{"formula": "monoclinic ZrO2(-111) hydroxylated to 4.5 bridged OH groups/nm²", "case": "surface Zr atom (bonded to 6 O and H; 1.8 Å below the adsorbate-free surface's top heavy atom) beside intact adsorbed SiH2(NEt2)2, surface concentration Γ = 0.75 nm⁻²", "xc": "r²SCAN+rVV10", "remark": "a bond of the surface opens", "shortest bond length Zr-O [Å]": 2.07, "longest bond length Zr-O [Å]": 2.17, "bond length Zr-H [Å]": 2.18}